Calculated properties

When the antipolar Pbca phase of HfO2 with 6.25% Ce substitution on the cation sublattice (lattice-matched to the polar phase's (111) plane under 0% biaxial strain, own minimum-energy orientation, cation disorder from a single Hf30Ce2O64 SQS) is calculated with r²SCAN+rVV10, the mean Bader charge of Ce is 2.41 e, the mean Bader charge of Hf is 2.73 e and the mean Bader charge of O is -1.36 e.